First-principles data

Ga2Ge2O7 in C2/m by r2SCAN meta-GGA => hole mass (harmonic mean over directions) 1.853 m_e
ordered AlP$_{0.75}$As$_{0.25}$ in Amm2 by r2SCAN meta-GGA => hole mass (harmonic mean over directions) 0.357 m_e